Calculated properties

- CaMg5Sc4 (P4/mmm, no. 123), Lu_Sc center (next to 8 Mg and 6 Sc), 1/16 substitution: GGA-PBEsol density of states within about 0.4 eV of the Fermi energy 1.057 states/eV per atom
- RbCuC2 (P42/mmc), K substituting for Rb, 1 in 8: MACE-MPA-0 (machine-learned potential) ΔE_sub 0.05 eV
- (100)-oriented CsAsF4 surface (C2, no. 5), slab thickness = 15.2 Å: HSE06 hybrid DFT calculated smallest direct gap 6.330 eV
- Ti2Pt2AlSb (I-42d, no. 122): GGA-PBEsol cell volume per atom 18.5 Å^3/atom